| Compound | Symmetry | Method | Result |
|---|---|---|---|
| tetragonal Mg3 Pt12 Ti1 | P4/mmm | r²SCAN | closest Pt–Pt contact distance 2.74 Å; distance between the nearest titanium and platinum atoms 2.74 Å; distance between the nearest magnesium and platinum atoms 2.76 Å |
| monoclinic Cl5 Ge1 Rb1 Sn1 | C2/c | r2SCAN+rVV10 | distance between the nearest germanium and chlorine atoms 2.39 Å; distance between the nearest tin and chlorine atoms 2.77 Å; distance between the nearest rubidium and chlorine atoms 3.24 Å |
| monoclinic Br4 K1 Tl1 Zn1 | P2_1/m | r2SCAN+rVV10 | distance between the nearest zinc and bromine atoms 2.38 Å; distance between the nearest potassium and bromine atoms 3.24 Å; distance between the nearest thallium and bromine atoms 3.32 Å |
| tetragonal Ag5 Sc1 Y4 | P4/mmm | r²SCAN | distance between the nearest scandium and silver atoms 2.98 Å; distance between the nearest yttrium and silver atoms 3.13 Å |
| orthorhombic Co2 Ta3 Ti1 | Fmm2 | r²SCAN | closest Co–Co contact distance 2.50 Å; distance between the nearest tantalum and cobalt atoms 2.57 Å; distance between the nearest titanium and cobalt atoms 2.57 Å |
| trigonal Br6 Cs1 Ni1 Tl1 | P312 | r2SCAN+U+rVV10 | distance between the nearest nickel and bromine atoms 2.57 Å; distance between the nearest thallium and bromine atoms 2.76 Å; distance between the nearest cesium and bromine atoms 3.56 Å |
| Ni6AlGe | P4/mmm | r²SCAN | distance between the nearest nickel and aluminum atoms 2.49 Å; closest Ni–Ni contact distance 2.49 Å; distance between the nearest nickel and germanium atoms 2.50 Å |
| tetragonal Ba1 In2 Sc1 | P4/mmm | r²SCAN | closest In–In contact distance 3.11 Å; distance between the nearest scandium and indium atoms 3.11 Å; distance between the nearest barium and indium atoms 3.66 Å |
| monoclinic Br2 I2 La1 Sr1 | C2/c | r2SCAN+rVV10 | distance between the nearest strontium and bromine atoms 3.12 Å; distance between the nearest lanthanum and bromine atoms 3.13 Å; distance between the nearest strontium and iodine atoms 3.34 Å |
| monoclinic Cl1 Co2 F3 | C2/m | r2SCAN+U+rVV10 | distance between the nearest cobalt and fluorine atoms 2.03 Å; distance between the nearest cobalt and chlorine atoms 2.41 Å |
| orthorhombic Ag2 In9 Y3 | Immm | r²SCAN | closest In–In contact distance 2.82 Å; distance between the nearest silver and indium atoms 2.88 Å; distance between the nearest yttrium and silver atoms 3.28 Å; distance between the nearest yttrium and indium atoms 3.32 Å |
| LiCaSi2 | Pnma | r²SCAN | closest Si–Si contact distance 2.35 Å; distance between the nearest lithium and silicon atoms 2.65 Å; distance between the nearest calcium and silicon atoms 3.08 Å |
| monoclinic F8 Hg2 Si1 | C2/m | r²SCAN | distance between the nearest silicon and fluorine atoms 1.69 Å; distance between the nearest mercury and fluorine atoms 2.27 Å |
| monoclinic Nb1 Ni2 Te3 | P2_1/m | r2SCAN+rVV10 | closest Ni–Ni contact distance 2.51 Å; distance between the nearest nickel and tellurium atoms 2.51 Å; distance between the nearest nickel and niobium atoms 2.63 Å |
| cubic O6 Pu1 Ra2 U1 | Fm-3m | r2SCAN+U | distance between the nearest uranium and oxygen atoms 2.16 Å; distance between the nearest plutonium and oxygen atoms 2.31 Å; distance between the nearest radium and oxygen atoms 3.16 Å |
| monoclinic Ag2 F8 Zn1 | P2_1/c | r²SCAN | distance between the nearest silver and fluorine atoms 1.91 Å; distance between the nearest zinc and fluorine atoms 1.98 Å |
| monoclinic Hf1 Sc8 Zr2 | C2/m | r²SCAN | distance between the nearest scandium and zirconium atoms 3.13 Å; distance between the nearest scandium and hafnium atoms 3.17 Å; closest Sc–Sc contact distance 3.17 Å |
| cubic H1 In2 Zr6 | Fm-3m | r²SCAN | distance between the nearest zirconium and hydrogen atoms 2.24 Å; distance between the nearest zirconium and indium atoms 3.17 Å |
| tetragonal Co1 Cr1 V2 | P4/mmm | r²SCAN | distance between the nearest vanadium and chromium atoms 2.50 Å; distance between the nearest vanadium and cobalt atoms 2.51 Å |
| CuSbTe | P213 | r²SCAN | distance between the nearest copper and antimony atoms 2.70 Å; distance between the nearest copper and tellurium atoms 2.73 Å |
| rhombohedral Cu3 Ga1 Ti4 | R-3m | r²SCAN | distance between the nearest titanium and copper atoms 2.59 Å; distance between the nearest titanium and gallium atoms 2.70 Å |
| monoclinic Ag2 Cl6 Cs1 La1 | C2/c | r2SCAN+rVV10 | distance between the nearest silver and chlorine atoms 2.56 Å; distance between the nearest lanthanum and chlorine atoms 2.74 Å; distance between the nearest cesium and chlorine atoms 3.32 Å |
| orthorhombic Ba2 Ga1 Sn2 | Amm2 | r²SCAN | distance between the nearest gallium and tin atoms 2.66 Å; distance between the nearest barium and gallium atoms 3.54 Å; distance between the nearest barium and tin atoms 3.63 Å |
| Co3Pd | I4/mmm | r²SCAN | closest Co–Co contact distance 2.56 Å; distance between the nearest cobalt and palladium atoms 2.56 Å |
| rhombohedral Rh4 Zn3 Zr1 | R-3m | r²SCAN | distance between the nearest rhodium and zinc atoms 2.57 Å; distance between the nearest zirconium and rhodium atoms 2.68 Å |
| monoclinic K4 O17 Si4 U3 | C2/m | r2SCAN+U | distance between the nearest silicon and oxygen atoms 1.62 Å; distance between the nearest uranium and oxygen atoms 2.01 Å; distance between the nearest potassium and oxygen atoms 2.80 Å |
| monoclinic As3 P2 Te1 Y6 | C2/m | r²SCAN | distance between the nearest yttrium and arsenic atoms 2.81 Å; distance between the nearest yttrium and phosphorus atoms 2.85 Å; distance between the nearest yttrium and tellurium atoms 3.03 Å |
| C24H34Cl4N2O4Ti | P-1 | r2SCAN+rVV10 | distance between the nearest nitrogen and hydrogen atoms 1.02 Å; distance between the nearest hydrogen and carbon atoms 1.08 Å; distance between the nearest nitrogen and carbon atoms 1.30 Å; distance between the nearest carbon and oxygen atoms 1.31 Å; closest C–C contact distance 1.38 Å; distance between the nearest titanium and oxygen atoms 1.91 Å |
| monoclinic Mn1 Np2 Te6 Tl3 | C2/m | r2SCAN+rVV10 | distance between the nearest manganese and tellurium atoms 2.94 Å; distance between the nearest neptunium and tellurium atoms 3.10 Å; distance between the nearest thallium and tellurium atoms 3.39 Å |
| Rb2CuBr7 | I4/mmm | r2SCAN+rVV10 | distance between the nearest copper and bromine atoms 2.34 Å; closest Br–Br contact distance 2.54 Å; distance between the nearest rubidium and bromine atoms 3.87 Å |
| triclinic C22H18N4O2S2 | P-1 | r2SCAN+rVV10 | distance between the nearest hydrogen and nitrogen atoms 1.02 Å; distance between the nearest carbon and hydrogen atoms 1.08 Å; distance between the nearest carbon and oxygen atoms 1.23 Å; distance between the nearest carbon and nitrogen atoms 1.33 Å; closest C–C contact distance 1.38 Å; distance between the nearest carbon and sulfur atoms 1.68 Å |
| CaGeSe2 | Pmc21 | r²SCAN | distance between the nearest germanium and selenium atoms 2.45 Å; distance between the nearest calcium and selenium atoms 2.97 Å |